compound; space group; method; result
cubic (NH4)2SnCl6; Fm-3m, no. 225; r2SCAN+rVV10; "electron density of states mass 0.51 m_e; effective density of conduction states at 300 K 9.3e+18 per cm³; distance to the next conduction band 2.76 eV; hole mass 2.1 m_e; hole density of states mass 8.4 m_e; effective density of valence states at 300 K 6.1e+20 per cm³"
orthorhombic Cu2SiTe2Se; Cmc2_1, no. 36; DFT-r2SCAN; "electron density of states mass 1.2 m_e; effective density of conduction states at 300 K 3.3e+19 per cm³; distance to the next conduction band 0.39 eV; hole mass 0.63 m_e; hole density of states mass 0.96 m_e; effective density of valence states at 300 K 2.4e+19 per cm³"
laffittite (AgHgAsS3); -; DFT-r2SCAN; "electron density of states mass 0.73 m_e; effective density of conduction states at 300 K 1.6e+19 per cm³; distance to the next conduction band 0.85 eV; hole mass 1.4 m_e; hole density of states mass 2.2 m_e; effective density of valence states at 300 K 7.9e+19 per cm³"
trigonal NaCoGaF6; P-31c, no. 163; r2SCAN+U; "electron density of states mass 5.4 m_e; effective density of conduction states at 300 K 3.2e+20 per cm³; distance to the next conduction band of its spin 0.00 eV; distance to the conduction bottom of the other spin 0.45 eV; hole density of states mass 29 m_e; effective density of valence states at 300 K 3.9e+21 per cm³"
monoclinic Gd2TiO5; P2_1/c, no. 14; DFT-r2SCAN; "electron density of states mass 2.6 m_e; effective density of conduction states at 300 K 1.1e+20 per cm³; distance to the next conduction band of its spin 0.01 eV; hole mass 6.4 m_e; hole density of states mass 8.8 m_e; effective density of valence states at 300 K 6.5e+20 per cm³"
monoclinic K3MnSc2S6; C2/m, no. 12; DFT-r2SCAN; "electron density of states mass 13 m_e; effective density of conduction states at 300 K 1.2e+21 per cm³; distance to the next conduction band of its spin 1.15 eV; hole mass 8.2 m_e; hole density of states mass 10 m_e; effective density of valence states at 300 K 8.2e+20 per cm³"
orthorhombic CsNbO(SO4)2; Pnma, no. 62; DFT-r2SCAN; "electron density of states mass 8.7 m_e; effective density of conduction states at 300 K 6.4e+20 per cm³; distance to the next conduction band 0.00 eV; hole mass 25 m_e; hole density of states mass 16 m_e; effective density of valence states at 300 K 1.6e+21 per cm³"
rhombohedral ScIn2VO6; R3, no. 146; r2SCAN+U; "electron density of states mass 0.49 m_e; effective density of conduction states at 300 K 8.6e+18 per cm³; distance to the next conduction band of its spin 0.27 eV; hole mass 7.4 m_e; hole density of states mass 8.6 m_e; effective density of valence states at 300 K 6.4e+20 per cm³"
monoclinic BaSnSiS4; P2_1/m, no. 11; r2SCAN+rVV10; "electron density of states mass 0.76 m_e; effective density of conduction states at 300 K 1.7e+19 per cm³; distance to the next conduction band 0.26 eV; hole mass 1.1 m_e; hole density of states mass 2.0 m_e; effective density of valence states at 300 K 6.9e+19 per cm³"
rhombohedral Na2LiNpI6; R3, no. 146; r2SCAN+rVV10; "electron density of states mass 20 m_e; effective density of conduction states at 300 K 2.3e+21 per cm³; distance to the next conduction band of its spin 0.06 eV; distance to the conduction bottom of the other spin 0.81 eV; hole mass 4.9 m_e; hole density of states mass 2.9 m_e"
monoclinic Sc2Ti4O9; Cc, no. 9; r2SCAN+U; "electron density of states mass 6.9 m_e; effective density of conduction states at 300 K 4.6e+20 per cm³; distance to the next conduction band of its spin 0.00 eV; hole mass 13 m_e; hole density of states mass 9.2 m_e; effective density of valence states at 300 K 7e+20 per cm³"
hexagonal Na3Ca3InP4; P6_3mc, no. 186; DFT-r2SCAN; "electron density of states mass 0.40 m_e; effective density of conduction states at 300 K 6.3e+18 per cm³; distance to the next conduction band 0.66 eV; hole mass 0.56 m_e; hole density of states mass 0.68 m_e; effective density of valence states at 300 K 1.4e+19 per cm³"
Co3Si2O5(OH)4; P31m; r2SCAN+U+rVV10; "electron density of states mass 0.47 m_e; effective density of conduction states at 300 K 8.2e+18 per cm³; distance to the next conduction band of its spin 0.26 eV; hole mass 6.6 m_e; hole density of states mass 12 m_e; effective density of valence states at 300 K 9.8e+20 per cm³"
rokühnite (FeCl2·2H2O); -; r2SCAN+U+rVV10; "electron density of states mass 11 m_e; effective density of conduction states at 300 K 9.7e+20 per cm³; distance to the next conduction band of its spin 0.21 eV; hole mass 20 m_e; hole density of states mass 21 m_e; effective density of valence states at 300 K 2.4e+21 per cm³"
orthorhombic CaAg2NiF6; Pmmn, no. 59; r2SCAN+U; "electron density of states mass 0.45 m_e; effective density of conduction states at 300 K 7.5e+18 per cm³; distance to the next conduction band of its spin 1.99 eV; distance to the conduction bottom of the other spin 0.02 eV; hole mass 16 m_e; hole density of states mass 18 m_e"
triclinic ZnAl2TeSe3; P1, no. 1; r2SCAN+rVV10; "electron density of states mass 0.27 m_e; effective density of conduction states at 300 K 3.4e+18 per cm³; distance to the next conduction band 0.36 eV; hole mass 0.89 m_e; hole density of states mass 2.7 m_e; effective density of valence states at 300 K 1.1e+20 per cm³"